crystal, symmetry, functional, remark, mixing enthalpy with respect to F-43m InSb and F-43m InP [meV per atom]
cubic In4SbP3, "P-43m, No. 215", WC, doubtful: it includes the strain energy of another functional's geometry, 41.49